First-principles data

PET-OMat-S (machine-learned potential) gives Zr2SbSi3 (C2/m, monoclinic) (remark: without LO-TO splitting) a highest zone-center phonon of 378 cm⁻¹.
PBEsol gives InAlPSb (P3m1, trigonal) (same cell size and shape as InAlAsSb) (remark: without LO-TO splitting) a highest zone-center phonon of 378 cm⁻¹.